First-principles data

Crystal; Space group; Case; Theory; Remark; Result
CoSi2; Fm-3m; Cd diffusion by exchange with a vacancy, on Si's site, paired with a vacancy of Si, rich limits set by the pure elements or spontaneous vacancies, ignoring other compounds; PBEsol on r2SCAN geometries; "the same calculation in r2SCAN missed its lab check; a structure wasn't relaxed in its final electronic state; diffusion in real samples may be far faster"; "activation energy for diffusion including vacancy formation in the cobalt-rich limit 2.35 eV; activation energy for diffusion including vacancy formation in the silicon-rich limit 3.22 eV"
AlOs; Pm-3m; Ru diffusion by exchange with a vacancy, on Os's site, paired with a vacancy of Os, rich limits set by the pure elements or spontaneous vacancies, ignoring other compounds; optB86b-vdW on r2SCAN geometries; "the same calculation in r2SCAN missed its lab check; an upper bound; diffusion in real samples may be far faster"; "activation energy for diffusion including vacancy formation in the osmium-rich limit 4.12 eV; activation energy for diffusion including vacancy formation in the aluminum-rich limit 3.38 eV"
AlNi; Pm-3m; Be diffusion by exchange with a vacancy, on Ni's site, paired with a vacancy of Ni, rich limits set by the pure elements or spontaneous vacancies, ignoring other compounds; RPBE on r2SCAN geometries; "the same calculation in r2SCAN missed its lab check; an upper bound; diffusion in real samples may be far faster"; "activation energy for diffusion including vacancy formation in the nickel-rich limit 3.21 eV; activation energy for diffusion including vacancy formation in the aluminum-rich limit 2.17 eV"
Mo3Si; Pm-3n; Ag diffusion by exchange with a vacancy, on Mo's site, paired with a vacancy of Mo, rich limits set by the pure elements or spontaneous vacancies, ignoring other compounds; optB86b-vdW on r2SCAN geometries; "the same calculation in r2SCAN missed its lab check; an upper bound; diffusion in real samples may be far faster"; "activation energy for diffusion including vacancy formation in the molybdenum-rich limit 3.91 eV; activation energy for diffusion including vacancy formation in the silicon-rich limit 3.50 eV"
VN; P-6m2; Be diffusion by exchange with a vacancy, on V's site, paired with a vacancy of V, rich limits set by the pure elements or spontaneous vacancies, ignoring other compounds; r²SCAN; "this method missed its lab check; a structure wasn't relaxed in its final electronic state; diffusion in real samples may be far faster"; "activation energy for diffusion including vacancy formation in the vanadium-rich limit 6.10 eV; activation energy for diffusion including vacancy formation in the nitrogen-rich limit 3.39 eV"
RuTi; Pm-3m; Rh migration by the vacancy mechanism, starting from Rh on Ti's site and a vacancy of Ti, whose lowest pair has Rh moved to Ru's site, rich limits set by the pure elements or spontaneous vacancies, ignoring other compounds; r²SCAN; "this method missed its lab check; an upper bound; diffusion in real samples may be far faster"; "activation energy for diffusion including vacancy formation in the ruthenium-rich limit 4.70 eV; activation energy for diffusion including vacancy formation in the titanium-rich limit 6.39 eV"
Ti5Si3; P63/mcm; Ca diffusion by exchange with a vacancy, on Ti's site, paired with a vacancy of Ti, rich limits set by the pure elements or spontaneous vacancies, ignoring other compounds; r²SCAN; "this method missed its lab check; an upper bound; diffusion in real samples may be far faster"; "activation energy for diffusion including vacancy formation in the titanium-rich limit 5.65 eV; activation energy for diffusion including vacancy formation in the silicon-rich limit 4.35 eV"
Zr; P63/mmc; Pd diffusion by exchange with a vacancy, on Zr's site, paired with a vacancy of Zr; r²SCAN; this method missed its lab check on differences between solutes; "activation energy of diffusion with equilibrium vacancies 3.01 eV; Q at fixed vacancy concentration 0.72 eV"
Al2Pt; Fm-3m; Nb diffusion by exchange with a vacancy, on Al's site, paired with a vacancy of Al, rich limits set by the pure elements or spontaneous vacancies, ignoring other compounds; PBEsol on r2SCAN geometries; "the same calculation in r2SCAN missed its lab check; diffusion in real samples may be far faster"; "activation energy for diffusion including vacancy formation in the platinum-rich limit 2.27 eV; activation energy for diffusion including vacancy formation in the aluminum-rich limit 3.57 eV"
Ni2Si; Pnma; Re migration by the vacancy mechanism, on Ni's site, paired with a vacancy of Ni, axes b < a < c, rich limits set by the pure elements or spontaneous vacancies, ignoring other compounds; RPBE on r2SCAN geometries; "the same calculation in r2SCAN missed its lab check; diffusion in real samples may be far faster"; "activation energy for diffusion including vacancy formation in the nickel-rich limit 2.69 eV; activation energy for diffusion including vacancy formation in the silicon-rich limit 1.92 eV"
MoC; P-6m2; Mg migration by the vacancy mechanism, on Mo's site, paired with a vacancy of Mo, rich limits set by the pure elements or spontaneous vacancies, ignoring other compounds; PBEsol on r2SCAN geometries; "the same calculation in r2SCAN missed its lab check; diffusion in real samples may be far faster"; "activation energy for diffusion including vacancy formation in the molybdenum-rich limit 8.76 eV; activation energy for diffusion including vacancy formation in the carbon-rich limit 8.31 eV"
HfB2; P6/mmm; vanadium diffusion by exchange with a vacancy, on Hf's site, paired with a vacancy of Hf, rich limits set by the pure elements or spontaneous vacancies, ignoring other compounds; RPBE on r2SCAN geometries; "the same calculation in r2SCAN missed its lab check; may not be converged with the cell's size; diffusion in real samples may be far faster"; "activation energy for diffusion including vacancy formation in the hafnium-rich limit 9.80 eV; activation energy for diffusion including vacancy formation in the boron-rich limit 6.86 eV"
IrSi; Pnma; Ti diffusion by exchange with a vacancy, on Ir's site, paired with a vacancy of Ir, axes b < a < c, rich limits set by the pure elements or spontaneous vacancies, ignoring other compounds; RPBE on r2SCAN geometries; "the same calculation in r2SCAN missed its lab check; an upper bound; diffusion in real samples may be far faster"; "activation energy for diffusion including vacancy formation in the iridium-rich limit 4.39 eV; activation energy for diffusion including vacancy formation in the silicon-rich limit 3.06 eV"
ZrC; Fm-3m; W diffusion by exchange with a vacancy, on Zr's site, paired with a vacancy of Zr, rich limits set by the pure elements or spontaneous vacancies, ignoring other compounds; optB86b-vdW on r2SCAN geometries; "the same calculation in r2SCAN missed its lab check; a lower path may be missing; diffusion in real samples may be far faster"; "activation energy for diffusion including vacancy formation in the zirconium-rich limit 12.93 eV; activation energy for diffusion including vacancy formation in the carbon-rich limit 11.74 eV"
MoP; P-6m2; Re diffusion by exchange with a vacancy, on Mo's site, paired with a vacancy of Mo, rich limits set by the pure elements or spontaneous vacancies, ignoring other compounds; optB86b-vdW on r2SCAN geometries; "the same calculation in r2SCAN missed its lab check; diffusion in real samples may be far faster"; "activation energy for diffusion including vacancy formation in the molybdenum-rich limit 6.07 eV; activation energy for diffusion including vacancy formation in the phosphorus-rich limit 4.69 eV"
NbN; P-6m2; Rh diffusion by exchange with a vacancy, on Nb's site, paired with a vacancy of Nb, rich limits set by the pure elements or spontaneous vacancies, ignoring other compounds; optB86b-vdW on r2SCAN geometries; "the same calculation in r2SCAN missed its lab check; diffusion in real samples may be far faster"; "activation energy for diffusion including vacancy formation in the niobium-rich limit 5.83 eV; activation energy for diffusion including vacancy formation in the nitrogen-rich limit 3.16 eV"